Calculated properties

formula & case & functional & remark & (0/-1) charge transition level above the Si VBM [eV] & thermodynamic transition level (0/-1), energy below the conduction band minimum of Si [eV] & ε(0/-1) − E$_{VBM}$, a-SiO$_{2}$ [eV] & separation between the amorphous SiO$_{2}$ conduction-band edge and the 0/-1 trap level, E$_{C}$ − E$_{t}$ [eV] & (-1/-2) charge transition level above the Si VBM [eV] & thermodynamic transition level (-1/-2), energy below the conduction band minimum of Si [eV] \\
\hline
a Si vacancy near the interface of SiO2 on Si(001) under 1.5% biaxial compression & 7.7 Å into the Si from interface 1, at a site bonded to 4 Si & HSE06 & one site in one model; this method missed its lab check & 0.58 & 0.37 & 4.10 & 3.37 & 0.82 & 0.13 \\